First-principles data

Ce-Ni compound CeNi (space group Cmcm) by r2SCAN -> elastic constant C11 71.6 GPa, elastic constant C12 35.9 GPa, elastic constant C13 43.3 GPa, elastic constant C22 73.8 GPa, elastic constant C23 59.5 GPa, elastic constant C33 82.7 GPa